Simulation summary

Task: estimate the DFT (r2SCAN) result for O interstitial defect in amorphous InGaZnO4 (charge 0, as a peroxide ion, with O bonded to In at 2.12 Å, In at 2.16 Å, and O bonded to In at 2.11 Å) (remark: a learned potential made the glass).
Answer: O-O bond length 1.481 Å, highest harmonic wavenumber of the defect's atoms, with the host held 879 cm-1 and mean Bader charge of that O -0.70 e